DFT results

* cubic ZnSe, Li-vacancy pair (Li_Zn–V_Zn), charge -1, Cs symmetry: HSE06 at r2SCAN's lattice average Li–Se bond length (3 bonds of the defect Li, 64-site supercell, single k-point) 2.461 Å